Calculations on Zn_{Al} in α-Al2O3 (charge -1) with HSE06 yield a Zn–O interatomic distance (3 closest O neighbours) of 1.94 Å, a Zn–O stretching force constant for the 3 nearest O neighbors of 8.1 eV/Å², a zinc–oxygen separation for the 4th to 6th closest neighbouring oxygen atoms of 2.18 Å and a Zn–O stretching force constant for the 4th to 6th nearest O atoms of 1.1 eV/Å². Calculations on Zn_{Be} in wurtzite BeO (charge -2) with PBEsol yield a 4th shortest Zn–O interatomic distance of 2.41 Å and a k_stretch(Zn–O) for the 4th nearest O of 2.3 eV/Å². Calculations on Zn_{In} in bixbyite In2O3 in Ia-3, cubic (C2-symmetric In site, charge -1) with PBEsol yield a Zn–O interatomic distance (2 closest O neighbours) of 2.09 Å, a Zn–O stretching force constant for the 2 nearest O neighbors of 2.0 eV/Å², a Zn–O distance (3rd to 4th nearest O atoms) of 2.20 Å, a spring constant for stretching between zinc and the 3rd to 4th closest oxygen atoms of 0.0 eV/Å², a zinc–oxygen separation for the 5th to 6th closest neighbouring oxygen atoms of 2.23 Å and a Zn–O stretching force constant for the 5th to 6th nearest O atoms of 0.0 eV/Å². Calculations on Zn_{Ga} in monoclinic Ga2O3 (tetrahedral Ga site, charge -1) with PBEsol yield a Zn–O interatomic distance (3 closest O neighbours) of 1.92 Å, a Zn–O stretching force constant for the 3 nearest O neighbors of 8.1 eV/Å², a 4th shortest Zn–O interatomic distance of 1.96 Å and a k_stretch(Zn–O) for the 4th nearest O of 5.9 eV/Å².